First-principles data

r2SCAN gives the Pd-Pt-Au compound Pd2PtAu in R-3m a reflectance at 450 nm of 65 %, a reflectance at 550 nm of 68 %, a reflectance at 633 nm of 70 % and a reflectance at 650 nm of 71 %.
r2SCAN gives the Ti-Pd-In compound TiPd3In in C2/c a reflectance at 450 nm of 53 %, a reflectance at 550 nm of 52 %, a reflectance at 633 nm of 55 % and a reflectance at 650 nm of 55 %.